DFT results

Within r²SCAN, Zr6Co2N (P21/c) is found to have a shear modulus of 53 GPa and a Young's modulus of 139 GPa. Within anisotropic Eliashberg theory in r2SCAN, Y$_4$ZrN$_5$ (I4/m) is found to have a superconducting temperature by anisotropic Eliashberg theory in r2SCAN of 0.3 K. K$_3$In$_4$Bi$_4$ (Immm) was studied in GGA-PBEsol, where its phonon-limited resistivity at 300 K along the best direction equals 48.41 μΩ cm, its ratio of the highest to the lowest resistivity by direction equals 1.88, its phonon-limited resistivity at 77 K by Ziman's formula equals 14.65 μΩ cm, its rise of the phonon-limited resistivity with temperature at 300 K equals 0.337 % per K, its Drude lifetime of the electrons at 300 K equals 7.6 fs and its plasma energy in PBEsol equals 3.23 eV. a h-BN(0001) slab (P6$_3$/mmc) was studied in r2SCAN+rVV10, where its surface energy equals 0.21 J/m2.